Simulation summary

| Formula | Space group | Case | Method | Computed smallest direct gap [eV] |
|---|---|---|---|---|
| InAl7N5AsP2 | Pm | +1% uniaxial strain along [010] | GW (G0W0@HSE06) | 1.081 |